Formula & Space group & Functional & Calculated band gap [eV] \\
\hline
RbTlSbF₅ & Cm, #8 & DD-RSH-CAM with spin-orbit coupling & 5.80 \\